With HSE06, we obtain for F$_{O}$–La$_{Zr}$ in ordered Hf$_{0.5}$Zr$_{0.5}$O$_{2}$ in #7 (polar orthorhombic phase, Hf and Zr in alternate (001) planes, charge +1, spin 1/2, on the O site with 2 Hf and 1 Zr at a mean 2.11 Å, about C1 symmetry, nucleus: O with 1 O at 2.07 Å, 2 Hf at 2.20 to 2.33 Å and 2 Zr at 2.21 to 2.26 Å, 2.07 Å from the atom with the most spin) (remark: a lower, rearranged state exists) a net p spin on the atom (in its PAW sphere) of 0.346 electrons.

With r2SCAN, we obtain for Cl substituting for Si at the coincidence interface of B20 CoSi(001) with TiN(001) (most compressed Si site substituted (one solute per 0.77 nm²), 4:9 commensurate cells, misorientation 0°, TiN strains -2.4% and -2.4%) (remark: not checked against measurements; an idealized interface, with no sites tried inside the TiN; r2SCAN probably overstates its magnetism; the host has moments that may be an artifact; the interface was relaxed in a higher electronic state) a segregation energy from a substitutional site in bulk CoSi (negative if bound) of -0.24 eV.

Calculations on gaseous In(CF3) (name: (trifluoromethyl)indium) with binary-encounter-Bethe (BEB) theory on G0W0 levels//ωB97X-D3(BJ) (remark: this method missed its lab check) yield a peak total electron-impact ionization cross section of 9.61 Å².

With r²SCAN+rVV10, we obtain for the band of the bend of OH bonded to Ga and In (the higher in wavenumber of 2 such; one mode per cell) at the reacting site after the step O-H* + O-Si(SiCl3)Cl2* → (O)2Si(SiCl3)Cl* + HCl (earlier: Si2Cl6 binds at O-H and loses Cl as HCl; SiCl3 = trichlorosilyl) on amorphous InGaZnO$_{4}$ with 6.9 OH/nm² (1.2 nm² surface cell) (remark: not checked against measurements; one small patch, and a learned potential made the glass; the product may have lower forms) an infrared intensity (per cell, field normal to the surface) of 0.6 km/mol.

With HSE06+D3(BJ), we obtain for S on O's site near the interface of amorphous HfO2 on monolayer MoS2 (1.4 Å into the amorphous HfO2 from interface 2, at a site bonded to 4 Hf) (remark: one site in one model; includes a wider rearrangement of the stack; not converged with the cell's size; this method missed its lab check; includes rebonding) a mass-weighted displacement ΔQ between the charge states (+2/0) of 18.5 amu^½ Å.

Calculations on Y$_{Hf}$–H$_{i}$ in HfSiO$_{4}$ in #141 (energetically preferred configuration in each charge state) with DD-r²SCAN (remark: the pair may not be bound; not checked against measurements) yield a relaxation volume (charge -2, Fermi level at the valence band top) of 12.0 Å³, a relaxation volume (charge -2, Fermi level at the conduction band bottom) of 4.2 Å³, a slope of the formation energy with tensile biaxial strain in the (001) plane (charge -2, Fermi level at the valence band top) of -174 meV/%, a slope of the formation energy with tensile strain under uniaxial stress along [100] (charge -2, Fermi level at the valence band top, minimum over orientations) of -112 meV/% and a slope of the formation energy with tensile strain under uniaxial stress along [100] (charge -2, Fermi level at the valence band top, maximum over orientations) of -53 meV/%.

Calculations on Si3Ge (P-4m2) with Te on 0.694% of the Si sites (2.5×10²⁰ cm⁻³) (ordered alloy, periodic array of neutral dopants, site beside 2 Si and 2 Ge, at the undoped r2SCAN lattice, site symmetry mm2, no spin-orbit coupling) with LAK on r²SCAN geometries (remark: not checked against measurements; another form is close in energy, and other methods may prefer it; its carriers are neither clearly free nor bound) yield a computed change in the band gap on doping (between the host-like band edges) of -0.025 eV.

Calculations on the gas-phase protolysis Mo((CH3)3CN)2(N(CH3)2)2 + H2O2 → Mo((CH3)3CN)2(N(CH3)2)(OOH) + HN(CH3)2 with transition-state theory with Eckart tunneling on ωB97M-V//ωB97X-D3(BJ) (remark: this method missed its lab check on rates; overstated, as the saddle lies below the reactants) yield a log10 of the reaction probability per collision (100 °C, high-pressure limit) of -6.2, a log10 of the reaction probability per collision (200 °C, high-pressure limit) of -6.4, a log10 of the reaction probability per collision (300 °C, high-pressure limit) of -6.5 and a log10 of the reaction probability per collision (400 °C, high-pressure limit) of -6.5.

With RPBE on r²SCAN geometries, we obtain for vacancy-mediated migration of Cu in AlOs in #221 (Al sublattice, paired with V_Al, rich limits at the elemental references or the onset of spontaneous vacancy formation, other compounds not considered) (remark: the same calculation in r2SCAN missed its lab check; an upper bound; a lower path may be missing; diffusion in real samples may be far faster) an activation energy of diffusion with equilibrium vacancies (Os-rich) of 4.89 eV and an activation energy of diffusion with equilibrium vacancies (Al-rich) of 5.61 eV.

With HSE06 on r²SCAN geometries, we obtain for an O atom (bonded to 1 In and 2 Ga; 3.79 Å from the defect) at interstitial H (charge -1; as H on metal; nearest metals Ga at 1.7 Å, In at 1.8 Å, Ga at 2.3 Å, In at 2.8 Å and Ga at 3.6 Å) in In-Ga-O in the amorphous phase (In:Ga at. ratio 1:5) (remark: such values missed their lab check; a learned potential made the glass; usually not the lowest form at this charge) a quadrupole coupling C_Q of ¹⁷O of 6.33 MHz.

With r²SCAN+rVV10, we obtain for the etch step (*NH)2(*O)Si(OH) + HCl(g) → (*NH)2SiCl(OH) + *OH (HCl breaking the Si-O back bond) on amorphous Si2N2O with 1.7 NH2, 3.4 OH and 3.4 NH per nm² (at the Si that starts bonded to O at 1.62, O at 1.66, N at 1.70 and N at 1.73 Å, whose 1.66 Å bond breaks, 1.18 nm² cell) (remark: one patch of a glass that a learned potential made; one site of one small amorphous model; the surface is metastable, as it has a lower form) a highest occupied level of the slab (before the step, relative to vacuum) of -5.58 eV and a lowest unoccupied level of the slab (before the step, relative to vacuum) of -1.15 eV.

Calculations on a K$_{Al}$ center in Al$_{2}$Cu in #140 with optB86b-vdW on r²SCAN geometries (remark: not checked against measurements) yield a solution energy (against bulk K and bulk Al) of 2.30 eV.

With harmonic transition-state theory on optB88-vdW//rev-vdW-DF2, we obtain for the reaction (CH3)2NNH2* → CH3N(CH2)NH2* + H* on Ir(111) precovered with 1.9 (Cp) per nm² (1.61 nm² cell) (remark: the same calculation in rev-vdW-DF2 missed its lab check on clean surfaces' barriers; the layer has a lower arrangement that the search missed; may be too fast, as any rise to the separated fragments isn't counted) a log10 of the forward rate constant in s⁻¹ (200 °C) of 4.6, a log10 of the forward rate constant in s⁻¹ (300 °C) of 6.0 and a log10 of the forward rate constant in s⁻¹ (400 °C) of 7.0.

Calculations on a near-interface P_C defect in SiO$_{2}$/4H-SiC(11$\bar{2}$0) (2.1 Å deep in the 4H-SiC, measured from interface 1) with HSE06 (remark: one site in one model; shallow levels aren't counted) yield a stable charge with the Fermi level at the VBM of 4H-SiC of 1 e and a stable charge with the Fermi level at the CBM of 4H-SiC of -1 e.

Calculations on As on N's site next to Li on Ga's site in wurtzite GaN in P63mc (charge 0) with r2SCAN (remark: such values missed their lab check; HSE06 may give another structure) yield an initial-state N 1s binding-energy shift from the perfect crystal (mean over 2 atoms 2.1 Å from the defect's centre, the lower in value of 2 sorts there) of -0.33 eV, an initial-state N 1s binding-energy shift from the perfect crystal (one atom 2.1 Å from the defect's centre, the higher in value of 2 sorts there) of -0.20 eV, an initial-state N 1s binding-energy shift from the perfect crystal (mean over 3 atoms 4.0 Å from the defect's centre) of 0.06 eV and an initial-state N 1s binding-energy shift from the perfect crystal (mean over 2 atoms 4.6 Å from the defect's centre) of 0.27 eV.

Calculations on the reaction Rh(acac)3* → Rh(CH3C(O)CHC(CH2)O)(acac)2* + H* on Rh(211) precovered with 10.1 H per nm² (1.78 nm² cell, acac: acetylacetonate) with harmonic transition-state theory on rev-vdW-DF2 (remark: this method missed its lab check on clean surfaces' barriers; may be too fast, as any rise to the separated fragments isn't counted) yield a log10 of the forward rate constant in s⁻¹ (200 °C) of 7.6, a log10 of the forward rate constant in s⁻¹ (300 °C) of 8.5 and a log10 of the forward rate constant in s⁻¹ (400 °C) of 9.2.

With r²SCAN ΔSCF, we obtain for La$_{Al}$–Mg$_{Al}$ in sapphire (Al$_{2}$O$_{3}$) (charge -1, atom: O with 2 Al at 1.78 to 1.89 Å, 1 Mg at 2.00 Å and 1 La at 2.12 Å, 2.0 Å from the defect) (remark: such values missed their lab check) a core-level O 1s binding-energy shift (relative to the perfect crystal) of -1.43 eV, an initial-state part of the O 1s shift (relative to the perfect crystal) of -1.29 eV and a final-state (screening) part of the O 1s shift (relative to the perfect crystal) of -0.14 eV.

Calculations on the reactant complex of the gas-phase abstraction Ir(Me-amd)(CO)2 + O → Ir(CH3NC(CH2)NCH3)(CO)2 + OH (triplet; Me-amd: N,N'-dimethylacetamidinate) with ωB97M-V//ωB97X-D3(BJ) (remark: not checked against measurements) yield an enthalpy at 298 K relative to the separated reactants of -113.4 kJ/mol.

With r²SCAN+rVV10, we obtain for one He atom on defective freestanding ML 1H-WSe$_{2}$ (single Se vacancy in the top plane) (at the transition state for permeation) a harmonic wavenumber of the guest with the sheet held still (highest mode) of 895 cm-1, a harmonic wavenumber of the guest with the sheet held still (2nd highest mode) of 834 cm-1 and an imaginary wavenumber along the path with the sheet held still of 162 cm-1.

Calculations on the etch step (*C)2CH2 + H(g) → (*C)CH3 + *C• (H• breaking the C-C back bond; once the site has reacted with 1 H2) on diamond(100)-(2×1), with one H on each dimer atom (1.01 nm² cell) with r²SCAN+rVV10 yield a zero-point correction to the activation barrier (from the adsorbed state) of 0.05 eV, a zero-point correction to the transition-state energy (relative to the separated reactants) of 0.07 eV, a zero-point correction to the adsorption energy before reaction of 0.03 eV and a zero-point correction to the reaction energy (from the separated reactants to the product) of 0.25 eV.

Calculations on Pca2₁ Hf$_{0.5}$Zr$_{0.5}$O$_{2}$ (lattice-matched to the polar phase's (101) plane under -3% biaxial strain, own minimum-energy orientation, cation disorder from a single Hf$_{16}$Zr$_{16}$O$_{64}$ SQS) with HSE06 on r²SCAN+rVV10 geometries (remark: not checked against measurements) yield a computed band gap of 5.77 eV.

With r2SCAN, we obtain for mode I cleavage on (110) in Al$_{3}$V in #139 (D0₂₂, cleaved between planes 1.32 Å apart, Al-terminated on one face and V+Al-terminated on the other) (remark: not checked against measurements; r2SCAN probably overstates the clean faces' magnetism) a relaxed work of separation (both faces together, in the 1×1 cell) of 3.95 J/m², a rigid work of separation (both faces together, unrelaxed) of 4.11 J/m², a peak traction (in rigid separation) of 30.0 GPa, an opening at the peak traction of 0.45 Å and a rigid work of separation per broken bond of 0.47 eV.

Calculations on a Ga atom (bonded to 4 O; 3.82 Å from the defect) at an O vacancy (charge +2; the missing O was bonded to 3 Ga; nearest metals Ga at 1.7 Å, Ga at 1.9 Å, Ga at 2.5 Å, Ga at 3.3 Å and Zn at 3.3 Å) in Ga-Zn-O in the amorphous phase (Ga:Zn at. ratio 2:1) with r2SCAN (remark: such values missed their lab check; a learned potential made the glass; includes a lasting rearrangement of the glass) yield a quadrupole coupling C_Q of ⁷¹Ga of 20.0 MHz and a field-gradient asymmetry η of 0.47.

Calculations on 2H-MoSe2 (P63/mmc) with P on 1% of the Se sites (3.2×10²⁰ cm⁻³) (bulk layered crystal, periodic array of neutral dopants, at the undoped r2SCAN+rVV10 lattice, no spin-orbit coupling) with LAK on r²SCAN+rVV10 geometries (remark: not checked against measurements; the mass is rough, as the band is strongly mixed) yield a band velocity relative to the undoped band's (corrected for the array's band folding, at the Fermi surface) of 0.91.

With r²SCAN+rVV10//rev-vdW-DF2, we obtain for Ir(PF$_{3}$) adsorbate on the Si-terminated (011) surface of IrSi (axis setting b < a < c) precovered with 16.5 Si atoms per nm² (supercell area of 1.57 nm²) (remark: the same calculation in rev-vdW-DF2 missed its lab check on clean surfaces; the surface itself rearranges; the layer rearranges into a higher form than its reference, and a lower one may exist) a formation energy (against Ir(s), HF(g), PH3(g) and H2(g)) of -3.92 eV and a change in adsorption energy from the clean surface (positive if weaker) of -1.16 eV.

With HISS + transition-state theory with a kT/h prefactor, we obtain for a Ga DB backed by three N atoms near the interface of SiO$_{2}$ with the polar faces of GaN (0.7 Å into the GaN from interface 1, the Ga face, (0001), of GaN against SiO2, total charge 0, reaction: among the atoms of Ga-F + H2O, a step that breaks Ga-O, Ga-F and O-H and forms Ga-O, Ga-O and F-H) (remark: one path at one site in one model; a more direct path may be much lower; an end point may not be fully relaxed; may include a change elsewhere in the stack; not checked against measurements) a log10 of the zero-point-corrected forward rate per second (at 125 °C) of -6.7 and a log10 of the zero-point-corrected forward rate per second (at 400 °C) of 1.6.

Calculations on an intermediate minimum on the potential energy surface for the gas-phase ligand exchange Ta(CH$_{3}$)F$_{4}$ + Al(CH$_{3}$)$_{3}$ → Ta(CH$_{3}$)$_{2}$F$_{3}$ + Al(CH$_{3}$)$_{2}$F (spin singlet, original and newly formed bonds coexisting) with ωB97X-D3(BJ) yield a Al-F distance (bond that the reaction forms) of 1.81 Å and a Al-F Mayer bond order (bond that the reaction forms) of 0.56.

Calculations on an O atom (bonded to 3 Ga; 3.77 Å from the defect) at interstitial H (charge -1; as a hydroxyl; nearest metals Ga at 2.4 Å, Ga at 2.6 Å, Zn at 2.6 Å, Ga at 2.7 Å and Zn at 2.9 Å) in Ga-Zn-O in the amorphous phase (Ga:Zn at. ratio 5:1) with LAK on r²SCAN geometries (remark: such values missed their lab check; a learned potential made the glass; metals trap two of the electrons; includes a lasting rearrangement of the glass) yield a quadrupole coupling C_Q of ¹⁷O of 5.79 MHz.

Calculations on a Ga atom (bonded to 4 O; 3.81 Å from the defect) at an O vacancy holding one H (charge -1; as H on metal; the missing O was bonded to 1 In and 2 Ga; nearest metals Ga at 1.8 Å, Ga at 2.0 Å, In at 2.5 Å, Zn at 3.3 Å and Ga at 3.4 Å) in amorphous indium gallium zinc oxide with an atomic ratio of In:Ga:Zn = 1:4:1 with HSE06 on r²SCAN geometries (remark: such values missed their lab check; a learned potential made the glass; it may ionize in a larger cell; metals trap two of the electrons, and in HSE06 such forms are almost never as stable as charge +1) yield a quadrupole coupling C_Q of ⁷¹Ga of 13.4 MHz.

With PBEsol, we obtain for diffusion of phosphorus in bulk copper (remark: the same calculation in r2SCAN missed its lab check) an energy of the substitutional P above the most stable state of P there of 0.00 eV, an energy of the pair of substitutional P and a vacancy on Cu sites above the most stable state of P there of 1.01 eV and an energy of the P interstitial or interstitialcy above the most stable state of P there of 2.41 eV.

Calculations on N on O's site near the interface of amorphous SiO2 on amorphous InGaZnO4 (3.0 Å into the amorphous InGaZnO4 from interface 1) with HSE06 (remark: one site in one model; one charge is only metastable; the glass itself may hold the carrier; includes a wider rearrangement of the stack; an unsure charge correction; this method missed its lab check) yield a transition level above valence band of amorphous InGaZnO4 (+5/+4) of 3.23 eV.

With LAK on r²SCAN geometries, we obtain for sulfur-doped c-BN (F-43m) (S on 6.25% of N sites, 5.3×10²¹ S atoms per cm³) (periodic neutral impurities, r2SCAN lattice of the undoped host, spin-orbit coupling neglected) (remark: not checked against measurements) a Fermi level above the conduction band edge (undoped host with as many electrons in rigid bands) of 1.097 eV and a density of states at the Fermi level (undoped host with as many electrons in rigid bands) of 8.2e+21 per eV per cm³.